compound & symmetry & method & ΔE_f [eV per atom] \\
\hline
Zr3Pd4Bi4 & I-42m & r²SCAN & -0.60 \\
RuSn4 & I4/mmm & r²SCAN & -0.03 \\
Ti2Ta2NbC5 & R3m & r²SCAN & -0.81 \\
V4O5(AsO4)2 & P1 & r²SCAN & -2.13 \\
Pd3Cu & Pm-3m & r²SCAN & -0.06 \\
Sc2Pt9Bi & P4/mmm & r²SCAN & -0.76 \\
K5AgO2S & P4/mmm & r2SCAN+rVV10 & -1.15 \\
Li6NICl2 & C2/m & r²SCAN & -1.27 \\
Cs3Sr2Br7 & I4/mmm & r2SCAN+rVV10 & -2.22 \\
InGaPaCl6 & P-31c & r2SCAN+rVV10 & -1.64 \\
CoIn2GeO6 & R3 & r2SCAN+U & -1.77 \\
Ce12Re5C15 & P-62m & r²SCAN & -0.40 \\
Ba2CeThO6 & P21/c & r²SCAN & -3.52 \\
Sr5SnSe6 & C2/m & r2SCAN+rVV10 & -2.05 \\
TbPd2Sn & Fm-3m & r²SCAN & -0.90 \\
MgIrGa3 & P21/m & r²SCAN & -0.33 \\